Simulation summary

[r2SCAN meta-GGA] YZnGe (space group P63/mmc), (11-28) surface: E_vac − EF = 3.9 eV